Calculated properties

- orthorhombic Ga3InO6 in #33: r2SCAN meta-GGA atomic volume 11.0 Å^3/atom
- orthorhombic TiAgO2 in #59: r²SCAN+U atomic volume 13.1 Å^3/atom
- monoclinic IrSn2O6 in #14: r²SCAN+rVV10 atomic volume 11.5 Å^3/atom
- triclinic (CH3Cl)2(Cl2) in #2: rev-vdW-DF2 atomic volume 15.0 Å^3/atom